{"compound": "LaCa9Ba17O27", "space_group": "P3m1, no. 156", "method": "PBE0", "formation energy [eV atom⁻¹]": -2.66}
{"compound": "Sn2ZnO5", "space_group": "Cmcm, no. 63", "system": "neutral Zn vacancy (V(Zn)), Zn-rich", "method": "DFT (r2SCAN)", "formation enthalpy [eV]": 5.58}